Within scalar-relativistic MP2, an isolated neutral Ta–Pb atom pair (lowest unrestricted SCF solution located) (remark: less sure, as one determinant describes the pair poorly; unlike r2SCAN's) is found to have a N↑ − N↓ at 1.6 Å separation of 1.

Within scalar-relativistic ωB97M-V, an isolated pair of neutral Os and Ir atoms (lowest electronic state found, spin-unrestricted) (remark: unlike r2SCAN's) is found to have a N↑ − N↓ at 1.2 Å separation of 1 and a N↑ − N↓ at 1.8 Å separation of 1.